Formula & Symmetry & System & Theory & Remark & Result & experiment \\
\hline
CuAu-I-type GaSb$_{0.5}$As$_{0.5}$ & - & +1% biaxial (001) strain at constant perpendicular cell length & PBE & - & mean distance to the nearest neighbour 2.582 Å; shortest distance from As to its first shell of neighbours 2.554 Å; longest distance from As to its first shell of neighbours 2.554 Å & - \\
GeVCSn & P3m1 & with the lattice vectors of GeSiCSn & PBEsol & - & mean distance to the nearest neighbour 2.184 Å & - \\
BiSbIBr$_{5}$ & - & two-dimensional crystal, both in-plane lattice constants changed by +1.5% & PBE & - & mean distance to the nearest neighbour 2.881 Å; height between the outermost atoms 3.524 Å; shortest distance from Sb to its first shell of neighbours 2.816 Å; longest distance from Sb to its first shell of neighbours 3.059 Å & - \\
TiSTe & - & two-dimensional crystal, with the lattice vectors of HfSTe & r²SCAN & - & mean distance to the nearest neighbour 2.587 Å; height between the outermost atoms 2.876 Å; mean distance from the Ti site to its 3 nearest neighbours 2.456 Å & - \\
ordered Hf$_{0.5}$Zr$_{0.5}$Se$_{2}$ & C2/m & sheared by +2.25% between the [010] and [001] axes & PBE+D3(BJ) & - & mean distance to the nearest neighbour 2.664 Å; shortest distance from Zr to its first shell of neighbours 2.676 Å; longest distance from Zr to its first shell of neighbours 2.694 Å & - \\
ScPb2BiO6 & Fm-3m & on the lattice of ScPb2TaO6 & PBE & - & mean distance to the nearest neighbour 2.213 Å; mean distance from the Bi site to its 6 nearest neighbours 2.058 Å & - \\
argutite (GeO$_{2}$) & - & uniaxially strained by +1.6% along [100], zero transverse strain & PBEsol & - & mean distance to the nearest neighbour 1.889 Å; shortest distance from Ge to its first shell of neighbours 1.889 Å; longest distance from Ge to its first shell of neighbours 1.937 Å & - \\
Sn$_{3}$S$_{4}$Se$_{2}$ & - & two-dimensional crystal & PBEsol & - & mean distance to the nearest neighbour 2.597 Å; height between the outermost atoms 3.303 Å; lattice constant a 3.696 Å; lattice constant b 19.16 Å; mean distance from the Sn site to its 6 nearest neighbours 2.614 Å & - \\
InGa3O6 & Cm & +2.4% uniaxial strain along [001], other dimensions held & PBE & - & mean distance to the nearest neighbour 1.924 Å; shortest distance from O to its first shell of neighbours 1.859 Å; longest distance from O to its first shell of neighbours 2.239 Å & - \\
Ni$_{4}$In$_{7}$Sb & R3m & with the lattice vectors of Au$_{4}$In$_{7}$Sb & PBE & - & mean distance to the nearest neighbour 2.833 Å; mean distance from the Ni site to its 8 nearest neighbours 2.909 Å & - \\
ordered Ba$_{0.5}$Sr$_{0.5}$TaO$_{3}$ & Amm2 & uniaxially strained by +2.4% along [100], zero transverse strain & PBE & - & mean distance to the nearest neighbour 2.203 Å; shortest distance from O to its first shell of neighbours 2.052 Å; longest distance from O to its first shell of neighbours 2.115 Å & - \\
CuV$_{2}$S$_{4}$ & Fd$\bar{3}$m & -3% biaxial (110) strain at constant perpendicular cell length & PBEsol & doubtful & mean distance to the nearest neighbour 2.193 Å; shortest distance from S to its first shell of neighbours 2.137 Å; longest distance from S to its first shell of neighbours 2.339 Å & - \\
GeSi3 & P-4m2 & +3% biaxial strain in the (100) plane, other dimensions held & PBE & - & mean distance to the nearest neighbour 2.431 Å; shortest distance from Ge to its first shell of neighbours 2.456 Å; longest distance from Ge to its first shell of neighbours 2.482 Å & - \\
HScO$_{2}$ & Pa$\bar{3}$ & with the lattice vectors of HInO$_{2}$ & PBEsol & - & mean distance to the nearest neighbour 1.469 Å; mean distance from the Sc site to its 6 nearest neighbours 2.196 Å & - \\
BaIn$_{2}$ & P4/nmm & uniaxially strained by -4.5% along [110], zero transverse strain & PBEsol & - & mean distance to the nearest neighbour 3.168 Å; shortest distance from In to its first shell of neighbours 3.033 Å; longest distance from In to its first shell of neighbours 3.033 Å & - \\
KScF$_{4}$ & I$\bar{4}$m2 & with the lattice vectors of KGaF$_{4}$ & PBE & - & mean distance to the nearest neighbour 2.058 Å; mean distance from the Sc site to its 4 nearest neighbours 1.918 Å & - \\
CaLi2 & I4/mmm & - & PBEsol & doubtful & mean distance to the nearest neighbour 3.151 Å; lattice constant c 11.36 Å; mean distance from the Li site to its 13 nearest neighbours 3.423 Å & - \\
MoCoSi & Amm2 & uniaxially strained by +1.5% along [001], zero transverse strain & PBEsol & - & mean distance to the nearest neighbour 2.408 Å; shortest distance from Mo to its first shell of neighbours 2.665 Å; longest distance from Mo to its first shell of neighbours 2.923 Å & - \\
InAlO$_{3}$ & R32 & with the lattice vectors of InGaO$_{3}$ & PBE & - & mean distance to the nearest neighbour 2.034 Å; mean distance from the Al site to its 6 nearest neighbours 2.014 Å & - \\
α-Sn & Fd$\bar{3}$m & - & LDA & - & mean distance to the nearest neighbour 2.804 Å; lattice constant a 6.475 Å; mean distance from the Sn site to its 4 nearest neighbours 2.804 Å & a = 6.489 Å (alpha) \\
TaW$_{2}$Mo$_{3}$C$_{6}$ & P3m1 & +1.5% biaxial (0001) strain at constant perpendicular cell length & r²SCAN & - & mean distance to the nearest neighbour 2.215 Å; shortest distance from Ta to its first shell of neighbours 2.284 Å; longest distance from Ta to its first shell of neighbours 2.287 Å & - \\
rock-salt ScN & - & uniaxially strained by +3% along [001], zero transverse strain & PBE & - & mean distance to the nearest neighbour 2.253 Å; shortest distance from Sc to its first shell of neighbours 2.253 Å; longest distance from Sc to its first shell of neighbours 2.321 Å & - \\
Te2MoO9 & Cmmm & on the lattice of W2MoO9 & PBEsol & - & mean distance to the nearest neighbour 1.907 Å; mean distance from the Te site to its 6 nearest neighbours 1.928 Å & - \\
ordered PbTe$_{0.5}$S$_{0.5}$ & P4/mmm & sheared by +1.8% between the [110] and [001] axes & PBE & - & mean distance to the nearest neighbour 3.160 Å; shortest distance from S to its first shell of neighbours 3.160 Å; longest distance from S to its first shell of neighbours 3.160 Å & - \\